Simulation summary

Crystal & Space group & Method & Optical reflectivity R at 450 nm [%] & Optical reflectivity R at 550 nm [%] & Optical reflectivity R at 633 nm [%] & Optical reflectivity R at 650 nm [%] \\
\hline
Ca$_3$PtSi$_3$ & C2/m, #12 & DFT-r2SCAN & 43 & 39 & 38 & 36 \\
Ca$_2$Co$_{12}$P$_7$ & P$\bar{6}$, #174 & DFT-r2SCAN & 50 & 52 & 54 & 54 \\
Sc$_4$GeSe$_3$ & Cmmm, #65 & DFT-r2SCAN & 30 & 38 & 32 & 31 \\
Cu$_2$Au$_8$Ga & C2/m, #12 & DFT-r2SCAN & 50 & 64 & 75 & 77 \\
tetragonal TaNi$_3$ & - & DFT-r2SCAN & 59 & 56 & 54 & 53 \\
Y$_2$MnCo$_3$ & P6$_3$/mmc, #194 & DFT-r2SCAN & 56 & 57 & 59 & 60 \\
BaSrAg$_2$ & Amm2, #38 & DFT-r2SCAN & 53 & 49 & 56 & 57 \\
ScPdCu & Cmcm, #63 & DFT-r2SCAN & 44 & 43 & 55 & 57 \\
LaMg$_4$Zn$_2$ & Cmmm, #65 & DFT-r2SCAN & 65 & 67 & 67 & 67 \\
AsIF3 & Pc & r²SCAN+rVV10 & 18 & 22 & 21 & 21 \\
La$_2$Ru$_2$In$_3$ & P$\bar{1}$, #2 & DFT-r2SCAN & 50 & 53 & 52 & 53 \\
CeTcPH & P4/nmm, #129 & DFT-r2SCAN & 38 & 44 & 48 & 48 \\
La$_2$Os$_2$Cl & P6$_3$/mmc, #194 & r²SCAN+rVV10 & 36 & 38 & 39 & 39 \\
fluorite-type NiSi$_2$ & - & DFT-r2SCAN & 51 & 45 & 40 & 38 \\
Y$_3$Ni$_4$Ge$_4$ & Immm, #71 & DFT-r2SCAN & 32 & 46 & 52 & 52 \\
Y$_5$PSe$_5$ & C2/m, #12 & r²SCAN+rVV10 & 19 & 14 & 8 & 8 \\
Pd$_2$Pt$_3$Cu$_3$ & C2/m, #12 & DFT-r2SCAN & 62 & 66 & 68 & 69 \\
VMn5Ga2 & I4/mmm & DFT-r2SCAN & 46 & 52 & 56 & 56 \\
Mg$_2$AgAl$_3$ & R$\bar{3}$m, #166 & DFT-r2SCAN & 77 & 77 & 75 & 76 \\
CaMg$_4$Ir & Pmma, #51 & DFT-r2SCAN & 52 & 58 & 66 & 67 \\
Ba5Se4Br & Immm & r²SCAN+rVV10 & 14 & 10 & 8 & 7 \\
fcc erbium(III) hydride & - & DFT-r2SCAN & 39 & 40 & 42 & 42 \\
MoRh$_4$Zn$_3$ & P4/mmm, #123 & DFT-r2SCAN & 64 & 61 & 58 & 58 \\
NbPdSn & P6$_3$/mmc, #194 & DFT-r2SCAN & 45 & 45 & 46 & 48 \\
CaAs$_2$ & Cmcm, #63 & DFT-r2SCAN & 40 & 55 & 60 & 61 \\
Cu$_3$Au$_3$Ga$_2$ & R32, #155 & DFT-r2SCAN & 64 & 72 & 72 & 71 \\
HfZrNb$_2$Ge$_2$ & I4mm, #107 & DFT-r2SCAN & 51 & 56 & 55 & 54 \\
TiNb$_2$V$_2$B$_6$ & Cmmm, #65 & DFT-r2SCAN & 47 & 49 & 52 & 53 \\
Pd$_9$PtAl$_2$ & P4/mmm, #123 & DFT-r2SCAN & 58 & 62 & 68 & 69 \\
LaPtAl$_{11}$ & C2/m, #12 & DFT-r2SCAN & 74 & 77 & 78 & 78 \\
Ta$_2$VRu & P4/mmm, #123 & DFT-r2SCAN & 57 & 62 & 60 & 60 \\
LaMgPdSn$_2$ & I$\bar{4}$m2, #119 & DFT-r2SCAN & 50 & 49 & 50 & 50 \\